Within AMSET without the carriers' screening of phonons (r²SCAN's bands fitted to HSE06's, with spin-orbit coupling), monoclinic Ag2MgSnSe4 (space group Pc) (temperature: 300, bands: hse06, carriers: holes, doping: 19) is found to have a thermoelectric power from AMSET for 10¹⁹ holes/cm³ at 300 K of 308 μV K⁻¹, a (S²σ)_max for hole doping (AMSET, T = 300 K) of 5.1 μW/(cm K²), a (S²σ)_max for hole doping along the highest-PF axis (AMSET, T = 300 K) of 5.4 μW/(cm K²), a p-type power factor anisotropy at 300 K (AMSET, best-axis peak over worst-axis value at the same doping) of 1.1 and a peak p-type ZT at 300 K with an assumed lattice thermal conductivity of 0.13.

Within r²SCAN, for the best-conducting or the mean polarisation, LiTi2O4 spinel is found to have a lowest plasmon energy for the most conductive or the average polarisation of 1.56 eV.

Within r2SCAN, rhombohedral Mn3FeSi4 (space group R3) is found to have a largest site-resolved magnetic moment of 2.11 μB, a saturation magnetic polarisation Js of 0.91 T, an absolute spin polarisation at the Fermi level of 53 % and an energy of the lowest non-ferromagnetic order relative to the ferromagnetic state of 60 meV per magnetic atom.

hexagonal LaNiAsO6 (space group P-6c2) was studied in r2SCAN, where its lattice contribution to the thermal conductivity along a at 300 K (Boltzmann transport, r2SCAN functional) equals 15.92 W m-1 K-1, its κ_lat,b (300 K, BTE, r2SCAN) equals 15.92 W m-1 K-1, its κph ∥ c (300 K, BTE, r2SCAN) equals 12.77 W m-1 K-1, its phonon mean free path at 50% cumulative lattice thermal conductivity at 300 K (BTE, r2SCAN) equals 41.3 nm, its isotopically pure average lattice thermal conductivity at 300 K (r2SCAN, BTE) equals 14.97 W m-1 K-1 and its fractional four-phonon contribution to the inverse lifetime of heat-carrying phonons at 300 K from Boltzmann transport theory at the r2SCAN level equals 3.1 %.

tetragonal CsMnP (space group P4/nmm) was studied in HSE06, where its calculated min. direct gap equals 1.54 eV.

Within r²SCAN with the gap of HSE06, with independent particles, monoclinic TiNbO3N (space group P2_1) is found to have a k_film(532 nm) of 0.00 and an index of refraction of the film at 532 nm of 2.85.

tetragonal ZrTaCN (space group P4/nmm) was studied in r2SCAN, where its V/N equals 12 Å^3/atom.

LiAuTl (space group P63/mmc) was studied in r2SCAN, where its magnetic moment equals 0.0 μB per atom.

orthorhombic ErCoB2 (space group Pnma) was studied in r2SCAN (remark: 4f moments left out), where its magnetic moment equals 0.0 μB per atom.

Within r2SCAN, hexagonal NaSnN (space group P6_3mc) is found to have a high-frequency dielectric constant ε∞ of 7.44.

Within r2SCAN, trigonal K2Ba3Ta2W2O15 (space group P-3m1) is found to have a V/N of 14 Å^3/atom.

Within r2SCAN, tetragonal DyCoGa5 (space group P4/mmm) (remark: 4f moments left out) is found to have a magnetic moment of 0.0 μB per atom.

Within r²SCAN+rVV10, the (010) monoclinic RuAsSe surface (space group Pc) is found to have a surface energy σ of 1.2 J/m2.

Within AMSET without the carriers' screening of phonons (r²SCAN's bands fitted to HSE06's, with spin-orbit coupling), monoclinic MgZn3Sb4 (space group P2_1) (temperature: 900, bands: hse06, carriers: holes, doping: 19) is found to have a (S²σ)_max for hole doping (AMSET, T = 900 K) of 34.2 μW/(cm K²), a (S²σ)_max for hole doping along the highest-PF axis (AMSET, T = 900 K) of 38.3 μW/(cm K²), a p-type power factor anisotropy at 900 K (AMSET, best-axis peak over worst-axis value at the same doping) of 1.3 and a peak p-type ZT at 900 K with an assumed lattice thermal conductivity of 1.41.

rhombohedral CaHf5TiTaCo7Sb7As (space group R3m) was studied in PBEsol, where its shear modulus equals 73 GPa and its Young's modulus equals 184 GPa.

Within r²SCAN, for the best-conducting or the mean polarisation, cubic MgHf2S4 (space group Fd-3m) is found to have a lowest plasmon energy for the most conductive or the average polarisation of 1.81 eV.